Task: estimate the PBEsol result for the (001) surface of CoNi2Si6 in Immm (11.3 Å film).
Answer: D(E) averaged from about 0.2 eV below to about 0.2 eV above EF 0.213 states/eV per atom

Task: estimate the PBEsol result for intermetallic NbW₂(101̄0) in No. 164 (slab thickness = 11.7 Å).
Answer: γ_surf 3.6 J/m²

Task: estimate the PBEsol result for a (100)-oriented surface of WMoN₂ (tungsten molybdenum nitride) in No. 44 (slab thickness = 4.3 Å).
Answer: WF 4.3 eV

Q: What does PBEsol give for a (101̄0)-oriented surface of V₂WC₃ (vanadium tungsten carbide) in No. 190 (slab thickness = 12.8 Å)?
A: The mean nearest-neighbor separation is 2.061 Å, the film thickness measured between the outermost atomic centers is 11.16 Å and the minimum nearest-neighbour distance is 1.904 Å.